Simulation summary

compound & symmetry & case & method & theoretical band gap [eV] \\
\hline
NbPd2 & Immm & at 6 GPa & HSE12s & 0.00 \\
LuCuO2 & R-3m & -2.4% uniaxial strain along [1-100], other dimensions held & HSE06 & 3.88 \\
tetragonal SiGeO4 & I-4 & under +5.4% shear between [100] and [001] & HSEsol & 6.69 \\
GeMg4O5 & I4/mmm & at 10 GPa & LDA & 0.00 \\
C10H6B2F4N4 & C2/m & - & HSE06+D3(BJ) & 4.98 \\
Rb2Ge2Se5 & P21/c & on the lattice of K2Ge2Se5 & r²SCAN & 2.32 \\
triclinic C46H44N6Se2 & P-1 & - & r2SCAN+D3(BJ) & 0.91 \\
ZrHfSnSe6 & P3m1 & - & HSE06 & 1.07 \\